Calculated properties

Q: What does DFT (r2SCAN) give for Lu substituting for Sn in alpha-Sn (Fd-3m) (1 in 32)?
A: The a-axis lattice constant is 6.594 angstrom, the avg. dopant–NN distance (4 neighbors) is 2.952 angstrom and the ΔV_atom/V_atom is 1.230 %.

Q: What does DFT (r2SCAN) give for the point defect Sn_Ge (next to 1 Al and 3 Ge) in AlGeP (P3m1) (on 1 of 8 sublattice sites)?
A: The a-axis lattice constant is 3.946 angstrom, the lattice parameter c is 9.691 angstrom, the avg. dopant–NN distance (4 neighbors) is 2.564 angstrom and the ΔV_atom/V_atom is 2.115 %.

Q: What does DFT (r2SCAN) give for the point defect Ti_V (site 1 of 2) in V₂NbTa₃C₆ (P4mm) (on 1 of 8 sublattice sites)?
A: The a-axis lattice constant is 3.111 angstrom, the lattice parameter c is 13.11 angstrom, the avg. dopant–NN distance (6 neighbors) is 2.184 angstrom and the ΔV_atom/V_atom is 0.449 %.

Q: What does DFT (r2SCAN) give for YCa₃ (P4/nmm)?
A: The a-axis lattice constant is 3.878 angstrom, the lattice parameter c is 21.45 angstrom, the crystal density is 2.153 g cm⁻³, the mean nearest-neighbour distance is 3.751 angstrom and the shortest nearest-neighbor distance is 3.487 angstrom.

Q: What does r2SCAN+D3(BJ) give for P substituting for S (site 2 of 8) in TiMo2VS8 (P3m1) (1 in 24)?
A: The a-axis lattice constant is 3.231 angstrom, the lattice parameter c is 24.25 angstrom, the avg. dopant–NN distance (3 neighbors) is 2.323 angstrom and the ΔV_atom/V_atom is 1.075 %.

Q: What does DFT (r2SCAN) give for ordered Ta₀.₅Nb₀.₅Mo₃ (P4/mmm)?
A: The a-axis lattice constant is 4.500 angstrom and the lattice parameter c is 6.371 angstrom.

Task: estimate the DFT (r2SCAN) result for the point defect P_As in Ca₄AsS₂Cl (I4/mmm) (on 1 of 4 sublattice sites).
Answer: a-axis lattice constant 5.760 angstrom, lattice parameter c 11.69 angstrom, avg. dopant–NN distance (6 neighbors) 2.825 angstrom and ΔV_atom/V_atom -0.503 %

Q: What does DFT (r2SCAN) give for the point defect Cd_Nb in lithium niobite (LiNbO₂) (P6₃/mmc) (on 1 of 8 sublattice sites)?
A: The a-axis lattice constant is 2.937 angstrom, the lattice parameter c is 10.40 angstrom, the avg. dopant–NN distance (6 neighbors) is 2.241 angstrom and the ΔV_atom/V_atom is 2.045 %.

Q: What does DFT (r2SCAN) give for Hg substituting for Zn in stannite CuZn2InS4 (I-42m) (1 in 8)?
A: The a-axis lattice constant is 5.489 angstrom, the lattice parameter c is 11.01 angstrom, the avg. dopant–NN distance (4 neighbors) is 2.538 angstrom and the ΔV_atom/V_atom is 1.788 %.

Q: What does DFT (r2SCAN) give for the point defect Bi_Te (next to 1 Cd and 3 Hg) in ZnHgCd₂Te₄ (R3m) (on 1 of 16 sublattice sites)?
A: The a-axis lattice constant is 4.541 angstrom, the lattice parameter c is 45.25 angstrom, the avg. dopant–NN distance (4 neighbors) is 2.830 angstrom and the ΔV_atom/V_atom is 0.200 %.

Q: What does DFT (r2SCAN) give for the point defect Zn_Cd in ordered Cd₀.₂₅Hg₀.₇₅Se (I-42m) (on 1 of 4 sublattice sites)?
A: The a-axis lattice constant is 6.184 angstrom, the lattice parameter c is 12.13 angstrom, the avg. dopant–NN distance (4 neighbors) is 2.483 angstrom and the ΔV_atom/V_atom is -1.513 %.

Q: What does DFT (PBEsol) give for Cd₆S₂SeTe₃ (Cm)?
A: The a-axis lattice constant is 14.56 angstrom, the b lattice parameter is 4.401 angstrom and the lattice parameter c is 12.35 angstrom.

Q: What does DFT (r2SCAN) give for Al₂CuNiRu (I4mm)?
A: The a-axis lattice constant is 2.960 angstrom, the lattice parameter c is 14.15 angstrom, the crystal density is 7.428 g cm⁻³, the mean nearest-neighbour distance is 2.512 angstrom and the shortest nearest-neighbor distance is 2.496 angstrom.

Q: What does DFT (PBEsol) give for a (001) film of ScZrBi (about 8 Å thick (on the ordered crystal's own axes))?
A: The a-axis lattice constant is 4.225 angstrom, the mean nearest-neighbour distance is 2.987 angstrom and the height difference Δz between the highest and lowest atoms is 4.737 angstrom.

Task: estimate the DFT (r2SCAN) result for Sc substituting for Y in YRhSb (F-43m) (1 in 8).
Answer: a-axis lattice constant 6.495 angstrom, avg. dopant–NN distance (4 neighbors) 2.721 angstrom and ΔV_atom/V_atom -1.224 %

Task: estimate the DFT (r2SCAN) result for InZnAu₄Sr (I-4m2).
Answer: a-axis lattice constant 7.160 angstrom and lattice parameter c 5.523 angstrom

Task: estimate the DFT (r2SCAN) result for the point defect K_Sr (7-fold site) in Pb₂HgSr₄ (R-3m) (on 1 of 16 sublattice sites).
Answer: a-axis lattice constant 5.726 angstrom, lattice parameter c 28.04 angstrom, avg. dopant–NN distance (7 neighbors) 3.578 angstrom and ΔV_atom/V_atom 0.513 %

Task: estimate the DFT (r2SCAN) result for the point defect Cd_Ga (site 5 of 7) in ordered Ga₀.₈₇₅Al₀.₁₂₅Sb (Cm) (on 1 of 21 sublattice sites).
Answer: a-axis lattice constant 7.533 angstrom, b lattice parameter 4.350 angstrom, lattice parameter c 28.51 angstrom, avg. dopant–NN distance (4 neighbors) 2.760 angstrom and ΔV_atom/V_atom 0.634 %

Task: estimate the HSE06+D3 result for skippenite (Bi₂Se₂Te).
Answer: a-axis lattice constant 4.215 angstrom and lattice parameter c 30.09 angstrom
As measured, Bi2Se2Te (R-3m) has a = 4.218, c = 29.24 Å (tetradymite type).

Q: What does DFT (r2SCAN) give for the point defect Sb_Sn (site 1 of 2) in ordered Si₀.₅Ge₀.₂₅Sn₀.₂₅ (R3m) (on 1 of 8 sublattice sites)?
A: The a-axis lattice constant is 4.095 angstrom, the lattice parameter c is 40.09 angstrom, the avg. dopant–NN distance (4 neighbors) is 2.597 angstrom and the ΔV_atom/V_atom is -0.032 %.

Q: What does DFT (r2SCAN) give for Al substituting for Ga (site 4 of 5) in InGa5PAs5 (Pm) (1 in 10)?
A: The a-axis lattice constant is 6.997 angstrom, the b lattice parameter is 4.036 angstrom, the lattice parameter c is 9.872 angstrom, the avg. dopant–NN distance (4 neighbors) is 2.466 angstrom and the ΔV_atom/V_atom is 0.040 %.

Task: estimate the r2SCAN+D3(BJ) result for the point defect Bi_Hg in montroydite (mercury oxide) (Pnma) (on 1 of 16 sublattice sites).
Answer: a-axis lattice constant 6.777 angstrom, lattice parameter c 3.525 angstrom, avg. dopant–NN distance (2 neighbors) 2.273 angstrom and ΔV_atom/V_atom -0.248 %

Task: estimate the DFT (r2SCAN) result for ScAgH₄Cr₂O₁₀ (P-1).
Answer: a-axis lattice constant 5.582 angstrom, b lattice parameter 6.041 angstrom and lattice parameter c 7.318 angstrom

Q: What does DFT (r2SCAN) give for Cu substituting for Hg (site 3 of 3) in Hg3Zn3SeTe5 (Pm) (1 in 6)?
A: The a-axis lattice constant is 6.186 angstrom, the b lattice parameter is 4.393 angstrom, the lattice parameter c is 13.17 angstrom, the avg. dopant–NN distance (4 neighbors) is 2.570 angstrom and the ΔV_atom/V_atom is -3.081 %.